When Ag on InGaAs2(110) is calculated with r2SCAN, the interface energy per unit area is 0.719 J m⁻².